monoclinic KAu<sub>2</sub>Cd<sub>3</sub> (C2/m)
functional: DFT-LDA
bulk modulus B: 42 GPa

trigonal NiAuIn<sub>2</sub> (P-3m1)
functional: r²SCAN
bulk modulus B: 98 GPa

rhombohedral ThHf<sub>4</sub>C<sub>5</sub> (R-3m)
functional: r²SCAN
bulk modulus B: 215 GPa

rhombohedral CrSi<sub>15</sub>N<sub>32</sub> (R-3)
functional: r²SCAN
bulk modulus B: 344 GPa

half-Heusler MgPdSb
functional: r²SCAN
bulk modulus B: 91 GPa

monoclinic Li<sub>5</sub>AlSi<sub>2</sub>O<sub>8</sub> (Pc)
functional: r2SCAN+rVV10
bulk modulus B: 89 GPa

NiAs-type PtSb (P6<sub>3</sub>/mmc)
functional: GGA-PBEsol
bulk modulus B: 142 GPa

tetragonal manganese(IV) oxide (I4/m)
functional: r2SCAN+U
bulk modulus B: 139 GPa
observed: MnO2 (phase not stated): bulk modulus 340 GPa (polycrystal, adiabatic, Birch-Murnaghan fit, initial density 4.31 g/cm3, shock-wave Hugoniot)